First-principles data

Formula, Space group, Case, Theory, Remark, Result
GaLi2Mg2O6Tl, #5, -, DFT-HSE06, -, computed Eg 3.1 eV
Ag2Hg2P2SSe7, #1, -, DFT-r2SCAN, -, mean high-frequency relative permittivity 8.100; n∞ (orientational average) 2.846
CoNi, #221, -, DFT-HSE06, -, computed Eg 0.0 eV
SrAg4P2, R-3m, -, DFT-PBEsol, -, formation energy -0.3 eV/atom
CdCl6KSb, #149, -, optPBE-vdW, -, min. optical phonon freq. at Γ (imag. as negative) 22.93 cm^-1
Ag2Ga2GeO6, #12, -, vdW-DF3-opt1, -, average electron effective mass 0.39 m_0
Gd3TiO, P-4m2, on the lattice of Gd3ZrO, DFT-PBEsol, doubtful, nearest-neighbor distance averaged over all atoms 2.595 angstrom; average Ti-site bond length (12 nearest neighbors) 3.391 angstrom
Sc2PBi, P63/mmc, at 1 GPa, HISS, -, V/N 22 A^3/atom